Task: estimate the DFT-r2SCAN result for the (010) surface plane of Sn₆S₂SeTe₃ (C2/m, monoclinic) (thickness t = 19.3 Å).
Answer: mean distance to the nearest neighbour 2.850 Å, distance between the film's outermost nuclei 17.73 Å and shortest distance between two atoms 2.692 Å